LiSrTiH6 (space group F-43m) (-1% uniaxial deformation along [111]) was studied in AM05, where its net spin moment equals 0.11 Bohr magnetons per atom.

Ba3Ru2O7 (space group I4/mmm) (-1% uniaxial strain along [001]) was studied in PBEsol (remark: doubtful), where its net spin moment equals 0.25 Bohr magnetons per atom.